1. K3MnCl5 [I4/mcm]: GGA-PBEsol (remark: without LO-TO splitting) highest optical phonon frequency at Γ 323 cm-1
2. Mg4Zr4NiPd7 [No. 8]: SevenNet-0 (machine-learned potential) (remark: without LO-TO splitting) highest optical phonon frequency at Γ 279 cm-1
3. CsPbSiO3F [P-6m2]: GGA-PBEsol (remark: without LO-TO splitting) highest optical phonon frequency at Γ 1106 cm-1
4. Cu3Co [No. 71]: EAM (force field) (remark: without LO-TO splitting) highest optical phonon frequency at Γ 265 cm-1